Simulation summary

compound, space group, theory, result
La₆SbTe₃S₂, No. 12, r2SCAN+rVV10, "unscreened free-electron (Drude) plasma energy 2.92 eV; minimum principal-axis bare plasma energy ħω_p,min 2.20 eV; energy of the lowest plasmon mode 11.05 eV; percentage of solar radiation absorbed by an opaque slab 57 %; visible transmittance T_vis at a film thickness of 10 nm 66 %; spectral width of the hyperbolic regime 0.08 eV"
AgTeSe₂, No. 107, r2SCAN meta-GGA, "unscreened free-electron (Drude) plasma energy 5.95 eV; minimum principal-axis bare plasma energy ħω_p,min 0.49 eV; energy of the lowest plasmon mode 16.50 eV; LSPR quality factor −ε′/ε″ (λ = 633 nm) 0.03; percentage of solar radiation absorbed by an opaque slab 25 %; visible transmittance T_vis at a film thickness of 10 nm 17 %"
CuIr₉Nb₂, No. 123, r2SCAN meta-GGA, "unscreened free-electron (Drude) plasma energy 4.93 eV; minimum principal-axis bare plasma energy ħω_p,min 3.82 eV; energy of the lowest plasmon mode 13.63 eV; percentage of solar radiation absorbed by an opaque slab 34 %; visible transmittance T_vis at a film thickness of 10 nm 11 %; spectral width of the hyperbolic regime 0.00 eV"
Pt₂Pd₃Sr, No. 191, r2SCAN meta-GGA, "unscreened free-electron (Drude) plasma energy 4.77 eV; minimum principal-axis bare plasma energy ħω_p,min 3.89 eV; energy of the lowest plasmon mode 7.58 eV; LSPR quality factor −ε′/ε″ (λ = 633 nm) 0.39; percentage of solar radiation absorbed by an opaque slab 35 %; visible transmittance T_vis at a film thickness of 10 nm 23 %"